compound; space group; system; functional; remark; result
ordered In0.375Ga0.625P0.875As0.125; Pmm2; Pb_{Ga} defect (site 4 of 5), 1 of 10 replaced; r²SCAN+rVV10; -; "calculated largest gap near EF 0.565 eV; calculated HOMO-LUMO gap 0.000 eV"
Sc4PdNi2Cu; R-3m; Zn_{Pd} defect, 1 of 4 replaced; HSE06; -; density of electronic states g(E) within roughly 0.4 eV on either side of the Fermi level 0.520 states/eV per atom
Mo4Ni3; P6/mmm; Cu_{Ni} defect, with 16.7% copper; PBEsol; -; density of electronic states g(E) within roughly 0.4 eV on either side of the Fermi level 1.093 states/eV per atom
MnNiSn; P6_3/mmc; (11-20) facet, d_slab = 4.3 Å; HSE06; doubtful: it includes the strain energy of another functional's geometry; surface formation energy 0.9 J/m2
Cu2NiAsS4; I-42m; (100) facet, d_slab = 5.2 Å; HSE06; -; workfunction 5.4 eV
ordered Rb0.5Li0.5Cl; P4/nmm; neutral Cl_{i} defect, periodic cell with 32 atoms; evGW0@r²SCAN; doubtful; calculated largest gap near EF 3.941 eV
RbKPtTe2; Imm2; (100) facet, d_slab = 8.0 Å; PBEsol; doubtful; workfunction 3.5 eV
PtSbSe; P2_13; In_{Sb} defect, 1 of 16 replaced; r2SCAN; doubtful; substitution energy E_sub -0.6 eV